First-principles data

Crystal & Space group & Case & Method & Result \\
\hline
orthorhombic Y$_{2}$AgTe & Cmcm & - & HSE06 & volume 27.2 Å^3/atom \\
cubic Y$_{2}$V$_{2}$O$_{7}$ & Fd$\bar{3}$m & - & r²SCAN+U & calculated VBM–CBM gap 0.48 eV \\
hexagonal CaLaPt$_{8}$B$_{2}$ & P6/mmm & - & Eliashberg theory (on r²SCAN's linear response, with PBEsol's spin-orbit correction) & Sommerfeld constant from r2SCAN with any spin-orbit coupling correction included 12.55 mJ/(mol K²); superconducting transition temperature from anisotropic Eliashberg theory in r2SCAN, including any correction for spin-orbit coupling 0.2 K; EPC constant λ (r2SCAN, SOC-corrected where applicable) 0.35; isotropic Eliashberg T$_{c}$ (r2SCAN, SOC-corrected where applicable) 0.0 K; product λ⟨ω²⟩ of EPC constant and mean square phonon frequency 151.3 meV²; r2SCAN logarithmically averaged phonon energy ħω_log, with the spin-orbit coupling correction if any 10.7 meV \\
hexagonal molybdenum mononitride & P6$_{3}$/mmc & - & r²SCAN, from the optical spectrum & Drude plasma frequency 6.83 eV \\
tetragonal HfTe$_{4}$ & P4/mcc & - & r2SCAN & formation energy per atom -0.58 eV per atom \\
orthorhombic SrZn$_{4}$Ge$_{2}$ & Cmmm & gap: HSE06 & Meep, on r²SCAN & best focus (BF) difference between two pitches on the photomask 18.3 nm; dense L/S contrast of the mask 93.6 % \\
tetragonal ScCu$_{6}$Si$_{2}$ (112) & P4/mmm & - & r2SCAN & surface energy per unit area 1.46 J/m2 \\
cubic Fe$_{5}$Co$_{3}$ & Im$\bar{3}$m & - & r2SCAN & highest magnetic moment on any atom 2.96 μB; saturation magnetisation μ_0M_s 2.43 T; absolute DOS spin polarization at E$_{F}$ 9 %; energy of the lowest non-ferromagnetic order relative to the ferromagnetic state 219 meV per magnetic atom \\